DFT results

HSE06 predicts that Ba substituting for Ti (6-fold site) in Ti3C2Si (P63/mmc) (1 in 24) has a density of states within about 0.4 eV of the Fermi level of 0.262 states/eV per atom.
r2SCAN gives a Ge-for-Al substitution (Ge_Al) (site 4 of 4) in orthorhombic TiNb2Al9 (Fmmm, no. 69) (substitution level 1/27) a density of states within about 0.4 eV of the Fermi level of 0.243 states/eV per atom.
r2SCAN predicts that Cd substituting for Au (next to 9 Au and 3 Cu) in Au3Cu2 (R-3m) (1 in 21) has a density of states within about 0.4 eV of the Fermi level of 0.294 states/eV per atom.
HSE06 predicts that orthorhombic SrMgZnGe2 (F222, no. 22) has a density of states within about 0.4 eV of the Fermi level of 0.221 states/eV per atom.
PBEsol gives an As-for-Si substitution (As_Si) (site 3 of 5) in tetragonal NbW4Si10 (I4/mmm, no. 139) (10% As-doped) a density of states within about 0.4 eV of the Fermi level of 0.233 states/eV per atom.
PBEsol gives a Cl-for-S substitution (Cl_S) (site 2 of 2) in monoclinic ordered CdS0.75Se0.25 (C2/m, no. 12) (substitution level 1/12) a density of states within about 0.4 eV of the Fermi level of 0.071 states/eV per atom.
HISS+SOC predicts that a Cd-for-Sb substitution (Cd_Sb) in a sheet of Cu2Sb2S5 (substitution level 1/8) (remark: doubtful: the cells may differ in a second way, such as a distortion that only some of them made, so their differences needn't come from the stated change) has a density of states within about 0.4 eV of the Fermi level of 0.312 states/eV per atom.
PBEsol gives a neutral Yb vacancy in YbNi2Si2 (I4/mmm) (25-atom cell) (remark: doubtful: the average over energy may be far from the value at the Fermi level itself, and can even change the other way) a density of states within about 0.4 eV of the Fermi level of 2.117 states/eV per atom.
SG4 gives a neutral Ni vacancy in Hf3Rh3Ni2B (P-62m) (27-atom cell) a density of states within about 0.4 eV of the Fermi level of 0.491 states/eV per atom.
PBEsol predicts that a neutral N vacancy in Hf6CN2 (P-31m) (27-atom cell) has a density of states within about 0.4 eV of the Fermi level of 0.732 states/eV per atom.
r2SCAN gives monoclinic Ba3LaS4 (P2/c, no. 13) a density of states within about 0.4 eV of the Fermi level of 0.305 states/eV per atom.
PBEsol predicts that a Cd-for-Ca substitution (Cd_Ca) in cubic Ba2CaRuO6 (Fm-3m, no. 225) (substitution level 1/4) (remark: not the ground state) has a density of states within about 0.4 eV of the Fermi level of 0.409 states/eV per atom, a spin polarisation near the Fermi level of 60.17 %, a net spin moment of the cell of 7.763 μB and a largest spin moment on one atom of 1.038 μB.
r2SCAN+D3(BJ) predicts that a neutral Zn antisite on the Mg site (Zn_Mg) (next to 3 Mg, 1 Sn and 12 Zn) in trigonal Mg3Zn8Sn (P3m1, no. 156) (cell size N_atoms = 36) has a density of states within about 0.4 eV of the Fermi level of 0.263 states/eV per atom.
PBEsol predicts that a Pb-for-Ga substitution (Pb_Ga) in cubic Fe3Ga (Pm-3n, no. 223) (substitution level 1/8) has a density of states within about 0.4 eV of the Fermi level of 0.740 states/eV per atom, a spin polarisation near the Fermi level of -13.06 % and a largest spin moment on one atom of 2.246 μB.
r2SCAN+SOC gives Mo substituting for Ta in Ti5Ta (P-62m) (1 in 6) a density of states within about 0.4 eV of the Fermi level of 1.322 states/eV per atom.
r2SCAN predicts that a Si-for-In substitution (Si_In) in rock-salt InAs (substitution level 1/16) (remark: doubtful) has a density of states within about 0.4 eV of the Fermi level of 0.498 states/eV per atom.
PBEsol predicts that a neutral Ag vacancy (V_Ag) in monoclinic Sr6AgIn (C2/m, no. 12) (cell size N_atoms = 32) has a density of states within about 0.4 eV of the Fermi level of 1.016 states/eV per atom.
r2SCAN+SOC gives a neutral In vacancy (V_In) (site 2 of 2) in orthorhombic Au12AgIn3 (Amm2, no. 38) (cell size N_atoms = 32) a density of states within about 0.4 eV of the Fermi level of 0.311 states/eV per atom.
r2SCAN predicts that a Li-for-W substitution (Li_W) in orthorhombic HfWSi (Pnma, no. 62) (substitution level 1/8) has a density of states within about 0.4 eV of the Fermi level of 0.344 states/eV per atom.
optB88-vdW predicts that an Ag-for-Mg substitution (Ag_Mg) in tetragonal Mg2Rh (I4/mcm, no. 140) (substitution level 1/16) has a density of states within about 0.4 eV of the Fermi level of 0.445 states/eV per atom.
HSE06 predicts that Sr2CuO3 (Immm) has a density of states within about 0.4 eV of the Fermi level of 0.094 states/eV per atom.
OFR2 gives cubic ZrCrNi4 (F-43m, no. 216) (remark: not the ground state) a density of states within about 0.4 eV of the Fermi level of 0.977 states/eV per atom, a spin polarisation near the Fermi level of 6.81 % and a largest spin moment on one atom of 3.416 μB.
HSEsol predicts that tetragonal Hf5Te4 (I4/m, no. 87) has a density of states within about 0.4 eV of the Fermi level of 0.426 states/eV per atom.
HISS predicts that tetragonal Au3In4Sn2 (I-4m2, no. 119) (remark: doubtful) has a density of states within about 0.4 eV of the Fermi level of 0.304 states/eV per atom.
PBEsol predicts that the neutral H interstitial (H_i) in trigonal Ba6GaSb2 (P31m, no. 157) (cell size N_atoms = 27) has a density of states within about 0.4 eV of the Fermi level of 0.801 states/eV per atom.
HSEsol predicts that Sr2PdGe2 (C2/m) has a density of states within about 0.4 eV of the Fermi level of 0.427 states/eV per atom.
HSE06 predicts that a neutral Al vacancy (V_Al) (next to 9 Al and 2 Co) in orthorhombic FeCoAl12 (Amm2, no. 38) (cell size N_atoms = 28) has a density of states within about 0.4 eV of the Fermi level of 0.234 states/eV per atom.
HSE06 predicts that monoclinic ordered Ge1.5Si1.5C2 (C2, no. 5) has a density of states within about 0.4 eV of the Fermi level of 0.085 states/eV per atom.
r2SCAN predicts that the neutral B interstitial (B_i) in monoclinic HfTa5C5 (C2/m, no. 12) (cell size N_atoms = 33) has a density of states within about 0.4 eV of the Fermi level of 0.284 states/eV per atom.
r2SCAN predicts that Al substituting for Si in Co3Si (P63/mmc) (1 in 6) has a density of states within about 0.4 eV of the Fermi level of 0.908 states/eV per atom, a spin polarisation near the Fermi level of -60.96 %, a net spin moment of the cell of 23.57 μB and a largest spin moment on one atom of 1.436 μB.
HSE06 predicts that orthorhombic Hf3Ni4Ge2Si2 (Immm, no. 71) has a density of states within about 0.4 eV of the Fermi level of 0.257 states/eV per atom.
rev-vdW-DF2 predicts that TiCo2NiSi5 (P3m1) has a density of states within about 0.4 eV of the Fermi level of 0.426 states/eV per atom.